First-principles data

Crystal & Symmetry & Case & Theory & Remark & Result \\
\hline
Ni₂(AsO₄)F & Cc, #9 & temperature: 300 & Boltzmann equation in the hybrid HSE06 & without scattering by spins & mean lattice thermal conductivity at 300 K by the Boltzmann equation in HSE06 4.37 W/(m K); lattice thermal conductivity in its worst direction at 300 K by the Boltzmann equation in HSE06 3.91 W/(m K); ratio of the best direction's lattice thermal conductivity to the worst's at 300 K by the Boltzmann equation in HSE06 1.18 \\
Ca₂ScN₂ & P-3m1, #164 & - & DFT (r2SCAN) & - & calculated band gap 0.00 eV \\
K₈ZnTe₂Se₄ & I-4, #82 & - & r²SCAN with independent particles and HSE06's gap & - & electronic permittivity by independent particles 5.65; limiting solar efficiency of a film 500 nm thick 14.9 % \\
KSr₂V₄Si₂N₁₁ (111) surface & P4bm, #100 & - & DFT (r2SCAN) & may be polar & surface energy 1.41 J/m2 \\
MgNb₄O₁₀ & P1, #1 & - & strained cells' stresses (r²SCAN) & - & longitudinal modulus, as AMSET was given it 269 GPa \\
ScSeBr & Pmmn & temperature: 300 & r²SCAN+rVV10 & - & lattice thermal conductivity along c at 300 K by the Boltzmann equation in r2SCAN 0.72 W/(m K) \\
SrFe2OS2 & Pmmn & (101) surface & DFT (r2SCAN) & - & surface energy 0.52 J/m2 \\
Na₂Sr₂N & P-3m1, #164 & - & DFT (r2SCAN) & - & bulk modulus 16 GPa \\
LiDy2Rh & Fm-3m & - & DFT-PBEsol & 4f moments left out & net magnetic moment 0.00 μB/atom \\
Ag₂CdGeS₄ & Pna2₁, #33 & - & r²SCAN's bands fitted to HSE06's (with spin-orbit coupling) & - & band gap of the bands used, in HSE06 with spin-orbit coupling 2.00 eV \\
LiAlSb₄O₈ & P-4b2, #117 & - & DFT (r2SCAN) & - & shear modulus 21 GPa; Young's modulus 56 GPa \\
K2Na5F & P-3m1 & (01-14) surface & DFT (r2SCAN) & - & work function 2.45 eV \\
NaCa₂Lu₂AsS₄ & C2/m, #12 & - & DFT (r2SCAN) & - & volume 22.5 Å³/atom \\
ZrNbC2 & P4/mmm & - & DFT (r2SCAN) & - & bulk modulus 270 GPa \\
K₃Nd₄InTe₈ & R-3m, #166 & temperature: 500 & r²SCAN+rVV10 & - & lattice thermal conductivity along c at 500 K by the Boltzmann equation in r2SCAN 0.63 W/(m K) \\
BeGeN₂ & Pna2₁, #33 & temperature: 300 & DFT (r2SCAN) & - & lattice thermal conductivity along c at 300 K by the Boltzmann equation in r2SCAN 68.51 W/(m K) \\